- trigonal Ti<sub>6</sub>O(0001)/hexagonal titanium(0001): r²SCAN+rVV10 work of separation W<sub>sep</sub> 4.75 J m⁻², minimum interfacial distance 2.87 Å, work function difference (Ti<sub>6</sub>O minus Ti) -0.00360 eV
- tetragonal CuBSe<sub>2</sub>(101)/hexagonal molybdenum ditelluride (0001): r²SCAN+rVV10 work of separation W<sub>sep</sub> 0.426 J m⁻², minimum interfacial distance 2.62 Å, interface dipole barrier 0.374 eV
- hexagonal InGaO<sub>3</sub>(11-20)/cubic strontium sulfide (100): r²SCAN+rVV10 work of separation W<sub>sep</sub> 1.78 J m⁻², minimum interfacial distance 2.41 Å, interface dipole barrier 1.20 eV
- tungsten(100) (Im-3m)/tetragonal potassium tetrafluoroaluminate (001): r²SCAN+rVV10 (remark: this method failed a lab check: work of separation) work of separation W<sub>sep</sub> 0.188 J m⁻²
- cubic lithium(110)/cubic LaPd<sub>3</sub>(110): r²SCAN+rVV10 work of separation W<sub>sep</sub> 2.44 J m⁻², minimum interfacial distance 2.44 Å, work function difference (Li minus LaPd<sub>3</sub>) -0.878 eV
- cubic potassium hexachloroplatinate (100)/orthorhombic beryllium silicon nitride (010): r²SCAN+rVV10 work of separation W<sub>sep</sub> 0.343 J m⁻², minimum interfacial distance 2.35 Å, interface dipole barrier -1.80 eV
- hexagonal rhenium(10-10)/monoclinic indium disilicate (110): r²SCAN+rVV10 (remark: this method failed a lab check: work of separation) work of separation W<sub>sep</sub> 1.93 J m⁻²
- cubic xenon(110)/orthorhombic potassium cuprate(III) (110): r²SCAN+rVV10 work of separation W<sub>sep</sub> 0.144 J m⁻², minimum interfacial distance 3.62 Å, interface dipole barrier 0.207 eV
- hexagonal cadmium sulfide (11-20)/monoclinic tantalum pentoxide (111): r²SCAN+rVV10 work of separation W<sub>sep</sub> 0.668 J m⁻², minimum interfacial distance 2.20 Å, interface dipole barrier -0.152 eV
- lead(001) deposited on TaN-terminated tantalum nitride (0001) (ε-TaN structure): r²SCAN+rVV10 work of separation W<sub>sep</sub> 1.08 J m⁻², adhesion work (no more than twice the surface energy of the metal) 0.933 J m⁻², contact angle θ 0 degrees, interface distance d<sub>int</sub> 2.37 Å
- tetragonal tin(101)/trigonal lanthanum oxide (0001): r²SCAN+rVV10 (remark: this method failed a lab check: work of separation) work of separation W<sub>sep</sub> 0.592 J m⁻²
- orthorhombic ZrPtGe(001)/cubic titanium nitride (100): r²SCAN+rVV10 work of separation W<sub>sep</sub> 1.74 J m⁻², minimum interfacial distance 2.08 Å, work function difference (ZrPtGe minus TiN) 1.67 eV